First-principles data

Within transition-state theory on optB88-vdW//r2SCAN+rVV10, MoO2Br2 adsorbed on a full inhibitor layer of bis(dimethylamino)dimethylsilane (bound by SiMe2(NMe2)2 → SiC4H12N* + C2H6N*; 1.3 per nm²), less one molecule per cell, on bare W(110) (1.48 nm² cell) (remark: not checked against measurements; with estimated vibrations) is found to have an Arrhenius Ea for molecular desorption at 400 °C of 3.97 eV, a base-10 logarithm of the rate constant for desorption of the intact molecule in s⁻¹ at 250 °C of -19.1, a base-10 logarithm of the rate constant for desorption of the intact molecule in s⁻¹ at 400 °C of -10.6 and a base-10 logarithm of the rate constant for desorption of the intact molecule in s⁻¹ at 550 °C of -5.2.
Within transition-state theory on r2SCAN+rVV10, tetrakis(dimethylamido)hafnium adsorbed on a full inhibitor layer of butylphosphonic acid (bound by BuPO3H2 + OH* → PC4H10O3* + H2O; 1.4 per nm²), less one molecule per cell, on amorphous WO3 with 4.1 OH per nm² (a model of tungsten's native oxide) (1.46 nm² cell) (remark: not checked against measurements; one patch of a glass that a learned potential made; with estimated vibrations) is found to have an Arrhenius Ea for molecular desorption at 250 °C of 1.35 eV, a log10 of the prefactor of molecular desorption in s⁻¹ at 250 °C of 22.6, a base-10 logarithm of the rate constant for desorption of the intact molecule in s⁻¹ at 150 °C of 6.6, a base-10 logarithm of the rate constant for desorption of the intact molecule in s⁻¹ at 250 °C of 9.6 and a base-10 logarithm of the rate constant for desorption of the intact molecule in s⁻¹ at 350 °C of 11.7.
(2,4-dimethylpentadienyl)(ethylcyclopentadienyl)ruthenium adsorbed on hydroxylated monoclinic ZrO2(-111) with 4.5 bridging OH nm⁻² (1.33 nm² of surface per supercell) was studied in transition-state theory on rev-vdW-DF2//r2SCAN+rVV10 (remark: not checked against measurements), where its Arrhenius Ea for molecular desorption at 250 °C equals 0.73 eV, its base-10 logarithm of the rate constant for desorption of the intact molecule in s⁻¹ at 150 °C equals 9.4, its base-10 logarithm of the rate constant for desorption of the intact molecule in s⁻¹ at 250 °C equals 11.1, its base-10 logarithm of the rate constant for desorption of the intact molecule in s⁻¹ at 350 °C equals 12.2 and its base-10 logarithm of the rate constant for desorption of the intact molecule in s⁻¹ at 450 °C equals 13.0.
MoO2Cl2 adsorbed on a full inhibitor layer of 1,3-diisopropylimidazol-2-ylidene (bound by IiPr → C9H15N2* + ½ H2; 1.7 per nm²) on clean (100)-oriented TiN surface (1.78 nm² of surface per supercell) was studied in transition-state theory on optB88-vdW//r2SCAN+rVV10 (remark: not checked against measurements; its electronic state is in doubt; with estimated vibrations), where its Arrhenius Ea for molecular desorption at 400 °C equals 3.55 eV, its base-10 logarithm of the rate constant for desorption of the intact molecule in s⁻¹ at 250 °C equals -15.1, its base-10 logarithm of the rate constant for desorption of the intact molecule in s⁻¹ at 400 °C equals -7.5 and its base-10 logarithm of the rate constant for desorption of the intact molecule in s⁻¹ at 550 °C equals -2.6.
Within transition-state theory on optB88-vdW//r2SCAN+rVV10, trimethylgallium adsorbed on a full inhibitor layer of aniline (bound by aniline + OH* → C6H6N* + H2O; 4.2 per nm²), less one molecule per cell, on amorphous HfO2 with 6.7 OH per nm² (1.19 nm² cell) (remark: not checked against measurements; one patch of a glass that a learned potential made; with estimated vibrations) is found to have an Arrhenius Ea for molecular desorption at 250 °C of 0.69 eV, a base-10 logarithm of the rate constant for desorption of the intact molecule in s⁻¹ at 150 °C of 7.8, a base-10 logarithm of the rate constant for desorption of the intact molecule in s⁻¹ at 250 °C of 9.4 and a base-10 logarithm of the rate constant for desorption of the intact molecule in s⁻¹ at 350 °C of 10.5.
Bis(ethylcyclopentadienyl)ruthenium adsorbed on a full inhibitor layer of phenol (bound by phenol + OH* → C6H5O* + H2O; 4.1 per nm²) on amorphous SiO2 surface with an OH density of 4.1 nm⁻² (1.45 nm² of surface per supercell) was studied in transition-state theory on optB88-vdW//r2SCAN+rVV10 (remark: not checked against measurements; one patch of a glass that a learned potential made; the slab has a lower form; with estimated vibrations), where its Arrhenius Ea for molecular desorption at 250 °C equals 1.05 eV, its base-10 logarithm of the rate constant for desorption of the intact molecule in s⁻¹ at 150 °C equals 5.7, its base-10 logarithm of the rate constant for desorption of the intact molecule in s⁻¹ at 250 °C equals 8.2 and its base-10 logarithm of the rate constant for desorption of the intact molecule in s⁻¹ at 350 °C equals 9.8.
Within transition-state theory on optB88-vdW//r2SCAN+rVV10, MoO2Cl2 adsorbed on a full inhibitor layer of trimethoxy(phenyl)silane (bound by SiPh(OMe)3 + H* → SiC8H11O2* + CH4O; 1.8 per nm²) on amorphous Al2O3 surface with an OH density of 7.2 nm⁻² (1.11 nm² of surface per supercell) (remark: not checked against measurements; one patch of a glass that a learned potential made; the slab has a lower form; with estimated vibrations) is found to have an Arrhenius Ea for molecular desorption at 400 °C of 0.78 eV, a base-10 logarithm of the rate constant for desorption of the intact molecule in s⁻¹ at 250 °C of 11.0 and a base-10 logarithm of the rate constant for desorption of the intact molecule in s⁻¹ at 400 °C of 12.7.
Within transition-state theory on rev-vdW-DF2//r2SCAN+rVV10, Mo(C6H6)2 adsorbed on a full inhibitor layer of acetylacetone (enol) (bound by Hacac + NH2* → C5H7O2* + NH3; 3.4 per nm²), less one molecule per cell, on amorphous Si3N4 with 4.3 NH2 and 4.3 NH per nm² (1.16 nm² cell) (remark: not checked against measurements; a structure isn't fully relaxed; one patch of a glass that a learned potential made; the slab has a lower form; with estimated vibrations) is found to have an Arrhenius Ea for molecular desorption at 250 °C of 0.50 eV, a base-10 logarithm of the rate constant for desorption of the intact molecule in s⁻¹ at 150 °C of 10.4, a base-10 logarithm of the rate constant for desorption of the intact molecule in s⁻¹ at 250 °C of 11.6 and a base-10 logarithm of the rate constant for desorption of the intact molecule in s⁻¹ at 350 °C of 12.4.
Within transition-state theory on r2SCAN+rVV10, bis(ethylcyclopentadienyl)ruthenium adsorbed on a full inhibitor layer of ethanol (bound by EtOH + OH* → C2H5O* + H2O; 3.4 per nm²) on amorphous MoO3 with 4.1 OH/nm² (model of the native oxide on Mo) (1.46 nm² of surface per supercell) (remark: not checked against measurements; its electronic state is in doubt; one patch of a glass that a learned potential made; with estimated vibrations) is found to have an Arrhenius Ea for molecular desorption at 250 °C of 0.94 eV, a log10 of the prefactor of molecular desorption in s⁻¹ at 250 °C of 18.2, a base-10 logarithm of the rate constant for desorption of the intact molecule in s⁻¹ at 150 °C of 7.0, a base-10 logarithm of the rate constant for desorption of the intact molecule in s⁻¹ at 250 °C of 9.2 and a base-10 logarithm of the rate constant for desorption of the intact molecule in s⁻¹ at 350 °C of 10.6.
Within transition-state theory on r2SCAN+rVV10, H2 adsorbed on a full inhibitor layer of butanoic acid (bound by nPrCOOH → C4H7O2* + ½ H2; 6.3 per nm²) on Ru (0001), bare (1.57 nm² of surface per supercell) (remark: this method missed its lab check on layers' densities and losses) is found to have an Arrhenius Ea for molecular desorption at 250 °C of 0.39 eV, a log10 of the prefactor of molecular desorption in s⁻¹ at 250 °C of 15.4, a base-10 logarithm of the rate constant for desorption of the intact molecule in s⁻¹ at 150 °C of 10.7, a base-10 logarithm of the rate constant for desorption of the intact molecule in s⁻¹ at 250 °C of 11.6, a base-10 logarithm of the rate constant for desorption of the intact molecule in s⁻¹ at 350 °C of 12.2 and a base-10 logarithm of the rate constant for desorption of the intact molecule in s⁻¹ at 450 °C of 12.6.
Within transition-state theory on HSE06-D3(BJ)//r2SCAN+rVV10, tricarbonyl(trimethylenemethane)ruthenium adsorbed on a full inhibitor layer of butanethiol (bound by BuSH + NH2* → C4H9S* + NH3; 3.4 per nm²), less one molecule per cell, on Si(100)(2×1) saturated with one NH2/H pair per dimer (all NH2 on one side of the row) (1.18 nm² of surface per supercell) (remark: not checked against measurements; with estimated vibrations) is found to have an Arrhenius Ea for molecular desorption at 250 °C of 0.48 eV, a base-10 logarithm of the rate constant for desorption of the intact molecule in s⁻¹ at 150 °C of 11.8 and a base-10 logarithm of the rate constant for desorption of the intact molecule in s⁻¹ at 250 °C of 12.9.
Within transition-state theory on r2SCAN+rVV10, tetrakis(dimethylamido)zirconium adsorbed on disordered RuO2 layer on Ru(0001), with 3.8 OH per nm² (a model of ruthenium's native oxide) (1.57 nm² of surface per supercell) (remark: not checked against measurements; includes a change of the surface's moments; includes a rearrangement of the surface; one patch of a glass that a learned potential made) is found to have an Arrhenius Ea for molecular desorption at 250 °C of 3.70 eV, a log10 of the prefactor of molecular desorption in s⁻¹ at 250 °C of 22.9, a base-10 logarithm of the rate constant for desorption of the intact molecule in s⁻¹ at 150 °C of -21.2, a base-10 logarithm of the rate constant for desorption of the intact molecule in s⁻¹ at 250 °C of -12.8, a base-10 logarithm of the rate constant for desorption of the intact molecule in s⁻¹ at 350 °C of -7.1 and a base-10 logarithm of the rate constant for desorption of the intact molecule in s⁻¹ at 450 °C of -3.0.
MoO2Cl2 adsorbed on hydroxylated rutile SnO2(110), with 4.7 terminal OH and 4.7 bridging OH per nm² (1.29 nm² of surface per supercell) was studied in transition-state theory on HSE06-D3(BJ)//r2SCAN+rVV10 (remark: not checked against measurements; sensitive to the slab's thickness), where its Arrhenius Ea for molecular desorption at 250 °C equals 1.05 eV, its base-10 logarithm of the rate constant for desorption of the intact molecule in s⁻¹ at 150 °C equals 5.2, its base-10 logarithm of the rate constant for desorption of the intact molecule in s⁻¹ at 250 °C equals 7.6, its base-10 logarithm of the rate constant for desorption of the intact molecule in s⁻¹ at 350 °C equals 9.2 and its base-10 logarithm of the rate constant for desorption of the intact molecule in s⁻¹ at 450 °C equals 10.3.
Within transition-state theory on optB88-vdW//r2SCAN+rVV10, bis(cyclopentadienyl)ruthenium adsorbed on amorphous Si2N2O with surface coverages of 1.7 nm⁻² for NH2, 3.4 nm⁻² for OH and 3.4 nm⁻² for NH (1.18 nm² of surface per supercell) (remark: not checked against measurements; one patch of a glass that a learned potential made; the slab has a lower form) is found to have an Arrhenius Ea for molecular desorption at 250 °C of 0.78 eV, a base-10 logarithm of the rate constant for desorption of the intact molecule in s⁻¹ at 150 °C of 7.3, a base-10 logarithm of the rate constant for desorption of the intact molecule in s⁻¹ at 250 °C of 9.1, a base-10 logarithm of the rate constant for desorption of the intact molecule in s⁻¹ at 350 °C of 10.2 and a base-10 logarithm of the rate constant for desorption of the intact molecule in s⁻¹ at 450 °C of 11.1.
Dichlorobis(cyclopentadienyl)hafnium adsorbed on bare TaN(100), cubic phase, distorted (1.54 nm² of surface per supercell) was studied in transition-state theory on r2SCAN+rVV10 (remark: not checked against measurements; a structure isn't fully relaxed; its electronic state is in doubt; the ideal slab's distortion is peculiar to this cell), where its Arrhenius Ea for molecular desorption at 250 °C equals 2.61 eV, its log10 of the prefactor of molecular desorption in s⁻¹ at 250 °C equals 18.6, its base-10 logarithm of the rate constant for desorption of the intact molecule in s⁻¹ at 150 °C equals -12.5, its base-10 logarithm of the rate constant for desorption of the intact molecule in s⁻¹ at 250 °C equals -6.6, its base-10 logarithm of the rate constant for desorption of the intact molecule in s⁻¹ at 350 °C equals -2.5 and its base-10 logarithm of the rate constant for desorption of the intact molecule in s⁻¹ at 450 °C equals 0.3.
MoO2Cl2 adsorbed on a full inhibitor layer of butanethiol (bound by BuSH → C4H9S* + H*; 3.6 per nm²), less one molecule per cell, on bare CoSi2(111), ending in a Si-Co-Si trilayer (1.10 nm² cell) was studied in transition-state theory on r2SCAN+rVV10 (remark: not checked against measurements; with estimated vibrations), where its Arrhenius Ea for molecular desorption at 400 °C equals 2.36 eV, its log10 of the prefactor of molecular desorption in s⁻¹ at 400 °C equals 19.3, its base-10 logarithm of the rate constant for desorption of the intact molecule in s⁻¹ at 250 °C equals -3.5, its base-10 logarithm of the rate constant for desorption of the intact molecule in s⁻¹ at 400 °C equals 1.6 and its base-10 logarithm of the rate constant for desorption of the intact molecule in s⁻¹ at 550 °C equals 4.8.
Within transition-state theory on optB88-vdW//r2SCAN+rVV10, RuO4 adsorbed on a full inhibitor layer of isopropanol (bound by iPrOH → C3H7O* + ½ H2; 3.4 per nm²), less one molecule per cell, on Cu (111), bare (1.48 nm² of surface per supercell) (remark: not checked against measurements; the inhibitors move aside, over an unknown barrier; with estimated vibrations) is found to have an Arrhenius Ea for molecular desorption at 250 °C of 2.85 eV, a base-10 logarithm of the rate constant for desorption of the intact molecule in s⁻¹ at 150 °C of -17.0, a base-10 logarithm of the rate constant for desorption of the intact molecule in s⁻¹ at 250 °C of -10.4 and a base-10 logarithm of the rate constant for desorption of the intact molecule in s⁻¹ at 350 °C of -6.1.
Dicobalt hexacarbonyl tert-butylacetylene adsorbed on Co (0001), bare (1.47 nm² of surface per supercell) was studied in transition-state theory on r2SCAN+rVV10, where its Arrhenius Ea for molecular desorption at 250 °C equals 4.70 eV, its log10 of the prefactor of molecular desorption in s⁻¹ at 250 °C equals 21.4, its base-10 logarithm of the rate constant for desorption of the intact molecule in s⁻¹ at 150 °C equals -34.6, its base-10 logarithm of the rate constant for desorption of the intact molecule in s⁻¹ at 250 °C equals -23.8, its base-10 logarithm of the rate constant for desorption of the intact molecule in s⁻¹ at 350 °C equals -16.6 and its base-10 logarithm of the rate constant for desorption of the intact molecule in s⁻¹ at 450 °C equals -11.4.
Tricarbonyl(trimethylenemethane)ruthenium adsorbed on a full inhibitor layer of (dimethylamino)trimethylsilane (bound by SiMe3(NMe2) → SiC4H12N* + CH3*; 1.1 per nm²) on clean WC(0001) (W-terminated) (0.88 nm² of surface per supercell) was studied in transition-state theory on rev-vdW-DF2//r2SCAN+rVV10 (remark: not checked against measurements; with estimated vibrations), where its Arrhenius Ea for molecular desorption at 250 °C equals 3.53 eV, its base-10 logarithm of the rate constant for desorption of the intact molecule in s⁻¹ at 150 °C equals -21.9, its base-10 logarithm of the rate constant for desorption of the intact molecule in s⁻¹ at 250 °C equals -13.8 and its base-10 logarithm of the rate constant for desorption of the intact molecule in s⁻¹ at 350 °C equals -8.4.
(cyclopentadienyl)tris(dimethylamido)hafnium adsorbed on Pt (111), bare (1.07 nm² of surface per supercell) was studied in transition-state theory on optB88-vdW//r2SCAN+rVV10 (remark: not checked against measurements; its electronic state is in doubt), where its Arrhenius Ea for molecular desorption at 250 °C equals 2.61 eV, its base-10 logarithm of the rate constant for desorption of the intact molecule in s⁻¹ at 150 °C equals -7.7, its base-10 logarithm of the rate constant for desorption of the intact molecule in s⁻¹ at 250 °C equals -1.7, its base-10 logarithm of the rate constant for desorption of the intact molecule in s⁻¹ at 350 °C equals 2.3 and its base-10 logarithm of the rate constant for desorption of the intact molecule in s⁻¹ at 450 °C equals 5.1.
Within transition-state theory on HSE06-D3(BJ)//r2SCAN+rVV10, H2 adsorbed on AlN(0001), with NH2 on three in four of the top Al atoms and NH3 on the rest, carrying the product of Mo(MeCp)(CO)2(NO) → Mo(MeCp)(CO)(NO)* + CO (1.00 nm² of surface per supercell) (remark: not checked against measurements; the polar slab has an unscreened field) is found to have an Arrhenius Ea for molecular desorption at 250 °C of 0.04 eV, a base-10 logarithm of the rate constant for desorption of the intact molecule in s⁻¹ at 150 °C of 11.9, a base-10 logarithm of the rate constant for desorption of the intact molecule in s⁻¹ at 250 °C of 12.1, a base-10 logarithm of the rate constant for desorption of the intact molecule in s⁻¹ at 350 °C of 12.1 and a base-10 logarithm of the rate constant for desorption of the intact molecule in s⁻¹ at 450 °C of 12.1.
MoOCl4 adsorbed on Rh (111), bare (0.99 nm² of surface per supercell) was studied in transition-state theory on optB88-vdW//r2SCAN+rVV10 (remark: not checked against measurements; a lower, reacted state exists; its electronic state is in doubt; r2SCAN+rVV10's magnetism here may be an artefact), where its Arrhenius Ea for molecular desorption at 250 °C equals 3.12 eV, its base-10 logarithm of the rate constant for desorption of the intact molecule in s⁻¹ at 150 °C equals -20.1, its base-10 logarithm of the rate constant for desorption of the intact molecule in s⁻¹ at 250 °C equals -12.9, its base-10 logarithm of the rate constant for desorption of the intact molecule in s⁻¹ at 350 °C equals -8.1 and its base-10 logarithm of the rate constant for desorption of the intact molecule in s⁻¹ at 450 °C equals -4.7.
MoF6 adsorbed on Ge(100)-(2×1), with one H on each dimer atom (1.28 nm² cell) was studied in transition-state theory on HSE06-D3(BJ)//r2SCAN+rVV10 (remark: not checked against measurements; an electron probably moves on adsorption; its electronic state is in doubt), where its Arrhenius Ea for molecular desorption at 250 °C equals 0.59 eV, its base-10 logarithm of the rate constant for desorption of the intact molecule in s⁻¹ at 150 °C equals 7.7, its base-10 logarithm of the rate constant for desorption of the intact molecule in s⁻¹ at 250 °C equals 9.0, its base-10 logarithm of the rate constant for desorption of the intact molecule in s⁻¹ at 350 °C equals 9.9 and its base-10 logarithm of the rate constant for desorption of the intact molecule in s⁻¹ at 450 °C equals 10.5.
H2O adsorbed on a full inhibitor layer of acetic acid (bound by AcOH → C2H3O2* + H*; 3.2 per nm²) on bare C54-TiSi2(001) (1.57 nm² cell) was studied in transition-state theory on optB88-vdW//r2SCAN+rVV10 (remark: r2SCAN+rVV10 missed its lab check on layers' densities and losses; includes a rearrangement of the surface; the slab has a lower form), where its Arrhenius Ea for molecular desorption at 250 °C equals 0.72 eV, its base-10 logarithm of the rate constant for desorption of the intact molecule in s⁻¹ at 150 °C equals 7.8, its base-10 logarithm of the rate constant for desorption of the intact molecule in s⁻¹ at 250 °C equals 9.5, its base-10 logarithm of the rate constant for desorption of the intact molecule in s⁻¹ at 350 °C equals 10.6 and its base-10 logarithm of the rate constant for desorption of the intact molecule in s⁻¹ at 450 °C equals 11.3.